r2SCAN+rVV10 with HSE06 band edges gives the Fm-3m NaCl (110)/P212121 KAs (001) interface an E_v(NaCl) - E_v(KAs) of -5.14 eV and an E_c(NaCl) - E_c(KAs) of 0.197 eV.

r2SCAN+rVV10 with HSE06 band edges gives P4/nmm LiOH(001) on P4mm BaTiO3(100) an E_v(LiOH) - E_v(BaTiO3) of -0.679 eV and an E_c(LiOH) - E_c(BaTiO3) of 2.22 eV.

r2SCAN+rVV10 with HSE06 band edges gives the R-3m Bi2Te2S (0001)/Fm-3m PbS (111) interface an E_v(Bi2Te2S) - E_v(PbS) of -1.18 eV and an E_c(Bi2Te2S) - E_c(PbS) of -1.39 eV.

r2SCAN+rVV10 with HSE06 band edges gives the P-3m1 TiS2 (0001)/Pm-3m BaSnO3 (100) interface an E_v(TiS2) - E_v(BaSnO3) of 0.677 eV and an E_c(TiS2) - E_c(BaSnO3) of -1.29 eV.